{"formula": "orthorhombic SnSiO4", "sg": "Fmmm, #69", "xc": "rigid-ion Morse (force field)", "volume per atom [Å³ per atom]": 23}
{"formula": "Co2HfSi2", "sg": "I4/mmm", "xc": "DFT (PBE)", "volume per atom [Å³ per atom]": 13}